Simulation summary

r²SCAN+rVV10 run on pristine tungsten (110) substrate, Cl atom (in Cl2Ti; bonded to Ti, and to W of the surface; one of 2 alike) of the adsorbed product of the step TiCl3* → TiCl2* + Cl* (earlier: TiCl4 dissociates at its bond to Cl), surface coverage 0.88 nm⁻² (remark: the product may have lower forms) finished: r(Cl-Ti) = 2.34 Å, Cl–W bond length to the surface = 2.57 Å, height z (z = 0 at the top heavy atom of the adsorbate-free surface) = 2.7 Å